Computed values

At the HSEsol level, the (101) tetragonal Pt2AgZn2 surface (P4/mbm, #127) (10.5 Å film) shows a workfunction of 4.4 eV.
At the DFT (r2SCAN) level, the (001) tetragonal Hf2Ir surface (I4/mmm, #139) (10.4 Å film) shows a workfunction of 4.3 eV.
Experiment gives VB2 (P6/mmm) a work function of 3.95 eV (thermionic emission). According to hybrid DFT (HSE06), the (10-11) surface of AlB2-type VB2 (P6/mmm) (11.7 Å film) has a workfunction of 4.5 eV.
According to DFT-PBEsol, the (110) cubic LiTaIrAl surface (F-43m, #216) (15.1 Å film) has a workfunction of 3.8 eV.
According to BEEF-vdW, the (100) surface of LaPtRhGe2 (P4/nmm) (4.3 Å film) has a workfunction of 4.0 eV.
At the DFT-PBEsol level, a (010) film of BaSr2Ga2Si2 (about 12 Å thick (on the ordered crystal's own axes), with La for the outermost Ba) shows a workfunction of 3.5 eV.
According to DFT (r2SCAN), a (10-10) film of Sr2RhGa6 (about 10 Å thick (on the ordered crystal's own axes), with In for the outermost Ga) has a workfunction of 2.9 eV.
According to HISS, the (010) monoclinic Rh5Cu surface (C2/m, #12) (7.5 Å film) has a workfunction of 5.2 eV.
At the DFT (r2SCAN) level, the (11-20) trigonal CuZnOS surface (P3m1, #156) (10.0 Å film) shows a workfunction of 5.7 eV.
According to GAM, the (11-20) surface of V2GaC (P63/mmc) (7.3 Å film) has a workfunction of 3.7 eV.
According to r2SCAN+SOC, the (001) surface of VMo2 (P21/m) (14.9 Å film) has a workfunction of 4.1 eV.
At the optPBE-vdW level, the (11-20) surface of ScHfP2 (R-3m) (12.9 Å film) shows a workfunction of 4.1 eV.
According to HSEsol, the (110) surface of W2Rh3Zn (P4/mmm) (3.9 Å film) has a workfunction of 4.7 eV.
At the DFT (r2SCAN) level, the (110) tetragonal Y3Co2Ni surface (P4/mmm, #123) (7.0 Å film) shows a workfunction of 3.6 eV.
At the r2SCAN+SOC level, the (010) orthorhombic ordered Hf0.5Zr1.5N surface (Amm2, #38) (15.2 Å film) shows a workfunction of 3.3 eV.
According to MVS, the (100) tetragonal CaMgZn2Al surface (I-4m2, #119) (10.5 Å film) has a workfunction of 3.7 eV.
According to DFT (r2SCAN), the (110) cubic PtCu2Al surface (F-43m, #216) (8.4 Å film) has a workfunction of 4.9 eV.
At the optB86b-vdW level, the (100) tetragonal SrAu2Zn2 surface (I4/mmm, #139) (8.4 Å film) shows a workfunction of 3.8 eV.
At the DFT (r2SCAN) level, the (110) surface of BaSrPt (F-43m) (10.5 Å film) shows a workfunction of 2.3 eV.
At the rev-vdW-DF2 level, the (10-10) hexagonal Sc3IrRh2Sn3 surface (P-62m, #189) (19.2 Å film) shows a workfunction of 4.2 eV.
At the hybrid DFT (HSE06) level, the (11-20) rhombohedral Ti2CSb surface (R-3m, #166) (6.4 Å film) shows a workfunction of 3.8 eV.
At the DFT (LDA) level, the (100) tetragonal In4SbSe3 surface (I4/mmm, #139) (5.9 Å film) (remark: doubtful) shows a workfunction of 4.7 eV.
At the HISS level, a (100) film of FeSb2O6 (about 9 Å thick, with Se for the outermost O) (remark: doubtful: this k-mesh is coarse for a metal) shows a workfunction of 6.2 eV.
According to hybrid DFT (HSE06), the (001) surface of Y2Zr2N3 (C2/m) (11.1 Å film) has a workfunction of 3.6 eV.
According to hybrid DFT (HSE06), the (100) tetragonal CrPd8 surface (I4/mmm, #139) (16.4 Å film) (remark: not the ground state; doubtful) has a workfunction of 4.7 eV.
At the DFT (r2SCAN) level, the (0001) surface of Ni3S2 (R32) (7.0 Å film) shows a workfunction of 5.4 eV.
At the DFT (r2SCAN) level, the (001) tetragonal Nb2Sn surface (I4/mmm, #139) (18.1 Å film) shows a workfunction of 3.6 eV.
According to DFT (r2SCAN), the (110) cubic VRhSb surface (F-43m, #216) (6.4 Å film) has a workfunction of 4.5 eV.
At the hybrid DFT (HSE06) level, a neutral Re vacancy in a sheet of ZrReS4 (36-atom cell) shows a workfunction of 6.0 eV.
According to DFT-PBEsol, the (001) surface of Mg2Y6C (C2/m) (17.1 Å film) has a workfunction of 3.7 eV.
According to r2SCAN+D3(BJ)-ATM, Nb at the Mo position in a sheet of molybdenum ditelluride (1 in 12) has a workfunction of 5.1 eV.
According to hybrid DFT (HSE06), the (110) tetragonal VPd2Cu surface (P4/mmm, #123) (5.8 Å film) has a workfunction of 4.5 eV.